First-principles data

Crystal & Case & Functional & Remark & E(triplet) − E(singlet) [eV] \\
\hline
gaseous AlMe2(AsH3)⁻ & singlet, in loosely held pieces, anion of: (arsine)dimethylaluminium & r²SCAN-D4//ωB97X-D3(BJ) & another form is lower in this method & 0.01 \\